Simulation summary

DFT (PBEsol) run on polar orthorhombic (Pca21) HfO2 with Ce on 12.5% of the cation sites, (111) epitaxial film, biaxial strain of 0%, alloy modelled by one Hf28Ce4O64 SQS, spatially uniform switching where the spacer layers turn polar and the polar layers turn into spacers (remark: the same calculation in r2SCAN+rVV10 missed its lab check; another path to the same state is lower; real films switch at far lower fields) finished: intrinsic coercive field from max. dE/dP along the path, forward switching = 13.4 MV/cm, intrinsic coercive field from max. dE/dP along the path, backward switching = 12.9 MV/cm
PBEsol ΔSCF on r2SCAN+rVV10 geometries run on clean Ir(111), N atom (bonded to 2 C and Hf, and to Ir of the surface; one of 2 alike) of intact adsorbed Hf(NEtMe)4, coverage = 0.63/nm2 (remark: not checked against measurements) finished: core-level N 1s binding-energy shift (relative to N bonded to 2 C and Hf in gaseous Hf(NEtMe)4, after adding the adsorbate-free surface's work function) = 0.82 eV
rev-vdW-DF2//r2SCAN+rVV10 run on H-terminated diamond(100)-(2×1) with one H per dimer atom, etch step (*C)2(*CH)CH + F2(g) → (*C)2CHF + *CHF (F2 breaking the C-C dimer bond), 1.01 nm² slab cell (remark: not checked against measurements) finished: ΔE_rxn (separated reactants → product) = -2.02 eV, lowest reaction energy found among the sites, separated reactants to product = -2.56 eV
transition-state theory on rev-vdW-DF2//r2SCAN+rVV10 run on SiO2(101) surface (α-cristobalite) bearing 4.9 OH/nm² as single silanols, reaction O-Ni(dmamp)* + H2O → O-Ni(OH)* + Hdmamp (co-reactant's ligand exchange; following O-H* + Ni(dmamp)2 → O-Ni(dmamp)* + Hdmamp; the grafted Ni is bonded to one O and one OH of the surface; dmamp = 1-dimethylamino-2-methyl-2-propoxo), in-plane supercell area 1.63 nm² (remark: r2SCAN+rVV10 missed its lab check on barriers; a lower path may exist; a spin crossing wasn't calculated; its electronic state is in doubt; the products lie above the transition state; the reference surface isn't in its lowest form; the reference surface relaxed to a lower form) finished: log10(rate/s⁻¹) per free site from the gas at 1 Torr, 100 °C = 3.4, log10(rate/s⁻¹) per free site from the gas at 1 Torr, 200 °C = 3.0, log10(rate/s⁻¹) per free site from the gas at 1 Torr, 300 °C = 2.8, log10(rate/s⁻¹) per free site from the gas at 1 Torr, 400 °C = 2.6
hybrid DFT (HSE06) run on sapphire (Al2O3), Ta interstitial (Ta_i), charge +1, spin 1, about S6 symmetry, nucleus: Al with 6 O at 1.83 to 1.98 Å, 3.69 Å from the atom with the most spin, mean of 6 alike finished: N↑ − N↓ in the atom's Voronoi cell = 0.003 electrons, atomic s spin population ρs (PAW sphere) = 0.001 electrons, integrated p spin density inside the atomic PAW sphere = 0.001 electrons
rev-vdW-DF2 run on O3* → O2* + O* on Rh(211) with 1.7 hfac ligands per nm² preadsorbed, 1.78 nm² cell, hfac: hexafluoroacetylacetonate (remark: the layer has a lower arrangement that the search missed; the search may have missed a lower arrangement of the layer) finished: r‡(O–O), breaking bond = 1.53 Å, absolute value of the transition-state imaginary frequency, frozen slab = 275 cm⁻¹, net atomic Bader charges summed over the adsorbate in the transition state = -0.66 e, ΔE_ZPE‡ for the forward reaction = -0.01 eV
r2SCAN ΔSCF run on zincblende CdTe, substitutional Sn impurity at the Cd site (Sn_Cd), charge 0, atom: Cd with 4 Te at 2.83 to 2.84 Å, 4.7 Å from the defect (remark: such values missed their lab check, which had only other elements) finished: Cd 3d binding energy shift with respect to the pristine bulk = 0.00 eV, Cd 3d initial-state CLS vs. defect-free bulk = 0.02 eV, final-state term of the Cd 3d CLS (referenced to the defect-free bulk) = -0.02 eV
DFT (r2SCAN) run on non-crystalline In-Ga oxide of metal composition In:Ga = 3:1, O atom (bonded to 1 In and 2 Ga; 3.34 Å from the defect) at an O vacancy (charge 0; the missing O was bonded to 3 In and 1 Ga; nearest metals In at 1.5 Å, In at 2.4 Å, Ga at 2.5 Å, In at 2.6 Å and In at 2.8 Å) (remark: not checked against measurements; a learned potential made the glass; it may ionize in a larger cell; includes a lasting rearrangement of the glass; with the core hole its sign may differ) finished: initial-state contribution to the O 1s binding energy shift from the average over O atoms in the defect-free film = -0.07 eV, O 1s binding energy shift in the initial-state approximation, relative to the same atom without the defect = 0.08 eV
ωB97M-V//ωB97X-D3(BJ) run on gas-phase reaction NiCl2 + CH3C(O)OH → Ni(CH3C(O)O)Cl + HCl finished: quantum tunnelling correction factor at 100 °C from the Eckart model for the highest transition state = 1, quantum tunnelling correction factor at 200 °C from the Eckart model for the highest transition state = 1, quantum tunnelling correction factor at 300 °C from the Eckart model for the highest transition state = 1, quantum tunnelling correction factor at 400 °C from the Eckart model for the highest transition state = 1
hybrid DFT (HSE06) run on HfSiO4 [I41/amd], Cu on Hf's site, charge -2, spin 1/2, about C2v symmetry, nucleus: Si with 4 O at 1.61 to 1.64 Å, 3.58 Å from the atom with the most spin, mean of 2 alike finished: N↑ − N↓ in the atom's Voronoi cell = 0.002 electrons, atomic s spin population ρs (PAW sphere) = 0.001 electrons, integrated p spin density inside the atomic PAW sphere = 0.001 electrons, d-orbital spin population in the atom's PAW sphere = 0.001 electrons
r2SCAN+rVV10 run on Mg-doped layered hexagonal BeO (16.7% of cation sites, layers held flat), cell and ions relaxed to zero stress, single Be40Mg8O48 SQS cell finished: effective number of nearest neighbors of Be = 3.0, d_mean(Be), bond length = 1.581 Å, effective number of nearest neighbors of Mg = 4.0, d_mean(Mg), bond length = 1.913 Å, effective number of nearest neighbors of O = 2.7, d_mean(O), bond length = 1.592 Å
r2SCAN+rVV10 run on NH2 adsorbed on β-Si3N4(0001) with 6.0 Cl and 6.0 NH per nm², coverage 0.67 per nm², intact (remark: at best metastable, as a reacted form is lower in r2SCAN+rVV10) finished: slab deformation energy = 0.12 eV, adsorbate contribution to the deformation energy = 0.01 eV, interaction energy of the deformed adsorbate and surface = -0.30 eV, dispersion component of the adsorption energy from the nonlocal correlation functional = -0.12 eV, ΔZPVE upon adsorption = 0.09 eV, largest harmonic wavenumber of the adsorbed species = 3459 cm⁻¹
HSE06+D3(BJ) run on V_O–F complex near the a-Al2O3/1L-WSe2 interface, in the amorphous Al2O3, 1.7 Å away from interface 1 (remark: one site in one model; not checked against measurements) finished: passivation reaction energy (negative if exothermic) exchanging atoms with F2 molecules at a Fermi level at mid-gap of monolayer WSe2 = -5.22 eV, passivation reaction energy (negative if exothermic) from HF, releasing 1/2 H2 (Fermi level at mid-gap of monolayer WSe2) = -2.32 eV
RPBE run on diffusion of the interstitial H along the Σ3 (112)[1-10] symmetric tilt grain boundary in fluorite CoSi2 (remark: not checked against measurements) finished: E_seg relative to the same defect in bulk CoSi2 (negative = bound) = -0.43 eV
harmonic transition-state theory on RPBE//rev-vdW-DF2 run on reaction COOH* → CO* + OH* on Al/Cu-terminated η2-CuAl(001) (axes b < c < a) finished: log10 of the rate constant of the forward reaction in s⁻¹ at 200 °C = 5.5, log10 of the rate constant of the forward reaction in s⁻¹ at 300 °C = 6.9, log10 of the rate constant of the forward reaction in s⁻¹ at 400 °C = 7.9, log10 of the reverse rate coefficient in s⁻¹ per surface site at 300 °C, for unit coverages of the reacting species = 2.8
optB86b-vdW on r2SCAN geometries run on Ni3Si [Pm-3m, No. 221], substitutional Zr impurity at the Si site (Zr_Si) (remark: not checked against measurements) finished: dissolution energy of Zr with elemental bulk Zr and Si as reference states = 0.59 eV
DFT (r2SCAN) run on non-crystalline In-Zn oxide of metal composition In:Zn = 5:1, O atom (bonded to 4 In; 3.32 Å from the defect) at interstitial H (charge +1; as a hydroxyl; nearest metals Zn at 2.5 Å, In at 2.6 Å, In at 2.7 Å, In at 2.9 Å and In at 3.1 Å) (remark: not checked against measurements; a learned potential made the glass; without the cell's charged background, about 0.2 eV higher per unit of positive charge; with the core hole its sign may differ) finished: initial-state contribution to the O 1s binding energy shift from the average over O atoms in the defect-free film = -0.22 eV, O 1s binding energy shift in the initial-state approximation, relative to the same atom without the defect = 0.10 eV
HSE06 on r2SCAN+rVV10 geometries run on polar o-Hf0.5Zr0.5O2 co-doped on the cation sublattice with Sr (3.12%) and W (3.12%), stress-free, one Hf15Zr15SrWO64 SQS, most favourable unconstrained ferroelectric reversal path identified in a cell of 32 f.u. finished: theoretical VBM–CBM gap (at the transition state) = 4.35 eV
LAK on r2SCAN geometries run on amorphous mixed oxide of indium, gallium and zinc in the atomic proportions 2:1:3, Zn atom (bonded to 4 O; 2.32 Å from the defect) at interstitial H (charge -1; as a hydroxyl; nearest metals Zn at 2.3 Å, In at 2.5 Å, Zn at 2.6 Å, In at 2.8 Å and In at 2.8 Å) (remark: such values missed their lab check; a learned potential made the glass; it may ionize in a larger cell; metals trap two of the electrons, and in HSE06 such forms are almost never as stable as charge +1) finished: ⁶⁷Zn NQCC (C_Q) = -20.3 MHz
DFT (r2SCAN) run on Pd2Si [P-62m, No. 189], Mn in solid solution, Δμi ≤ 0 and vacancy E_f ≥ 0 as the only bounds on the rich limits, no limits from other compounds (remark: not checked against measurements) finished: activation energy for interstitial diffusion at equilibrium under Pd-rich conditions, referenced to the most stable site = 4.40 eV, activation energy for interstitial diffusion at equilibrium under Si-rich conditions, referenced to the most stable site = 3.78 eV
DFT (PBEsol) run on CoSi [P213, No. 198], boron atoms randomly occupying silicon lattice sites, 24% Si-site defects, equivalent to 12.0 in every 100 lattice sites, spins initialized ferromagnetically finished: electronic density of states at the Fermi energy, N(EF) = 0.66 states/(eV atom)
HSE06 on r2SCAN geometries run on amorphous mixed oxide of indium, gallium and zinc in the atomic proportions 3:1:1, Ga atom (neighbours O at 1.83, 1.84 and 1.86 Å; H at 1.54 Å; nearest metal In at 2.94 Å; 1.54 Å from the defect) at an O vacancy with one H 3.4 Å away (charge -1; as H on metal; the missing O was bonded to 2 In, 1 Ga and 1 Zn; the metals nearest to the vacant site are In at 1.9 Å, In at 1.9 Å, In at 2.5 Å, Zn at 2.5 Å and Ga at 3.3 Å) (remark: such values missed their lab check; a learned potential made the glass; metals trap two of the electrons, and in HSE06 such forms are almost never as stable as charge +1; the sign means little, as η is near 1) finished: NQCC C_Q for Ga-71 = 19.1 MHz, quadrupolar asymmetry parameter ηQ = 0.89
LAK ΔSCF on r2SCAN geometries run on non-crystalline Ga-Zn oxide of metal composition Ga:Zn = 1:5, O atom (of a hydroxyl; neighbours Ga at 1.93 Å (which has 4 O), Zn at 2.13 Å (4 O), Zn at 2.19 Å (4 O); H at 0.993 Å; 0.99 Å from the defect) at interstitial H (charge +1; as a hydroxyl; nearest metals Zn at 2.4 Å, Ga at 2.5 Å, Zn at 2.6 Å, Ga at 2.6 Å and Zn at 2.8 Å) (remark: a learned potential made the glass; without the cell's charged background, about 0.2 eV higher per unit of positive charge) finished: O 1s core-level shift (CLS) from the mean O binding energy in the pristine film = 2.35 eV
DFT (r2SCAN) run on GaP [F-43m, No. 216], Li interstitial at the perfect screw dislocation, Burgers vector 1/2⟨110⟩, line along ⟨110⟩, core structure: glide set, reconstructed with a double period, one defect per 15.4 Å of line (remark: this method missed its lab check in Si) finished: Eb to the dislocation (Eb > 0 attractive), EF at midgap, q_core = -1, q_bulk = +1 = 0.85 eV, Eb to the dislocation (q = +1, Eb > 0 attractive) = 0.53 eV
hybrid DFT (HSE06) run on beta-Ga2O3 [C2/m], Al on Ga's site next to Ti on Ga's site, charge 0, spin 1/2, on the Ga site with 6 O at a mean 2.00 Å and the Ga site with 6 O at a mean 2.00 Å, about C1 symmetry, nucleus: Ga with 4 O at 1.83 to 1.86 Å, 3.46 Å from the atom with the most spin (remark: rough, as it's sensitive to the k-mesh; the isotropic part lacks core polarization) finished: gallium-69 contact hyperfine constant = 7.76 MHz, axial hyperfine coupling constant b of ⁶⁹Ga (with A∥ = a + 2b) = 0.57 MHz
BEEF-vdW on rev-vdW-DF2 geometries run on bare TiC(100) surface, ordered monolayer of the carboxylic acid C9H18O2 (R-COOH → RCOO* + ½ H2, R = octyl), surface density 4.29 molecules per nm², 2 in each cell (remark: this kind of calculation missed its lab check; such changes were mostly too negative) finished: ΔΦ = -0.34 eV
DFT (PBEsol) run on a single Au adatom on Si(111), with one F on each top Si atom (remark: the same calculation in r2SCAN+rVV10 missed its lab check on metal adatoms; the adatom is metastable, as it's lower once it enters or rearranges the surface; an idealized termination) finished: energy change on adsorbing an isolated atom on the surface (negative if bound) = -1.465 eV
r2SCAN ΔSCF on HSE06 geometries run on amorphous HfO2 on an amorphous In3GaZn2O8 substrate, O atom (bonded to 1 H at 0.98 Å, 1 Zn at 1.99 Å and 1 Hf at 2.12 Å; bonded to the added H; 0.1 Å into the amorphous HfO2 from the interface) at an O vacancy with added 2 H (charge +4; at the interface) in a stack (remark: atoms' shifts narrowly missed their lab check; one small model of the interface; includes a wider rearrangement of the stack; the passivant doesn't stay bonded at the defect) finished: O 1s BE shift vs. the same atom without the defect = 2.26 eV
hybrid DFT (HSE06) run on vacant Si site near the interface of SiO2 on 4H-SiC(11-20), 2.3 Å inside the 4H-SiC as measured from interface 1, site with 4 bonds to C (remark: one site in one model; the defect moves or rebonds away from this site; its rebonding leaves an atom further out short of a bond; a broken-symmetry spin state; this method missed its lab check) finished: thermodynamic transition level ε(+1/0) relative to the 4H-SiC valence band maximum = 1.86 eV, EC − ε(+1/0) of 4H-SiC = 1.27 eV, trap energy ET − EV for the +1/0 transition, with respect to the a-SiO2 valence band = 4.26 eV, E_CBM(a-SiO2) − ε(+1/0) = 3.21 eV
rev-vdW-DF2 on r2SCAN+rVV10 geometries run on non-crystalline La2Si2O7, reaction Si-O + HCl → Si-Cl + H-O of one molecule with one Si-O bond, lowest identified by screening such bonds (remark: the same calculation in r2SCAN+rVV10 missed its lab check on reaction energies; a learned potential made the glass; the search is unsure in glasses with a metal; includes a lasting rearrangement of the glass) finished: reaction energy relative to the gas-phase molecule and the pristine glass (negative = exothermic) = 0.07 eV
RPBE run on adsorbed Fe monomer at a type-B step (triangular microfacet) on Ti(0001) (remark: the same calculation in r2SCAN+rVV10 missed its lab check on barriers; the adatom is metastable, as it's lower once it enters or rearranges the surface; functionals disagree on its spin) finished: terrace migration energy for hopping, upper terrace = 0.143 eV, migration barrier along the step bottom, by hopping = 0.164 eV, energy barrier for an adatom at the upper step edge to hop down to the lower terrace = 1.299 eV, step-edge (Ehrlich–Schwoebel) barrier for interlayer hopping, descent saddle minus terrace saddle = 1.075 eV, exchange barrier for interlayer transport down the step, measured from the upper-edge site = 0.237 eV, Ehrlich–Schwoebel barrier for exchange (step-descent saddle energy minus terrace saddle energy) = 0.013 eV
r2SCAN+rVV10 run on surface-fluorinated bixbyite Y2O3(111) (3.1 × 10¹⁴ bridging F/cm²) after HF uptake of 0.5 × 10¹⁴ cm⁻², 1.94 nm² slab cell finished: average Bader charge of added F bonded to 4 Y, at least one of which lies more than 0.6 Å above it = -0.84 e, average F-Y bond length for added F bonded to 4 Y (at least one of them more than 0.6 Å above the F) = 2.324 Å